DFT results

| Formula | Case | Functional | Remark | Shift of the onset of the O K-edge absorption (relative to the same atom without the defect) [eV] | Shift of the centroid of the O K-edge absorption (relative to the same atom without the defect) [eV] |
|---|---|---|---|---|---|
| amorphous indium zinc oxide with an atomic In:Zn ratio of 1:1 | O atom (neighbours Zn at 1.92 Å (which has 4 O), In at 2.18 Å (6 O), In at 2.23 Å (5 O), In at 2.38 Å (3 O); 3.76 Å from the defect) at an O vacancy (charge 0; the missing O was bonded to 2 In and 1 Zn; nearest metals In at 1.7 Å, Zn at 2.0 Å, In at 2.2 Å, In at 3.1 Å and Zn at 3.8 Å) | LAK with a full core hole on r2SCAN geometries | such values missed their lab check; a learned potential made the glass | -0.18 | -0.04 |
| amorphous In-Ga-Zn oxide (In:Ga:Zn = 3:1:2) | O atom (neighbours Zn at 2.07 Å (which has 4 O), In at 2.15 Å (5 O), In at 2.20 Å (5 O), In at 2.25 Å (5 O); 3.34 Å from the defect) at an O vacancy (charge +2; the missing O was bonded to 3 In and 1 Zn; nearest metals Zn at 1.9 Å, In at 1.9 Å, In at 2.6 Å, In at 2.9 Å and In at 3.0 Å) | r2SCAN with half a core hole | such values missed their lab check; a learned potential made the glass | 0.64 | -0.30 |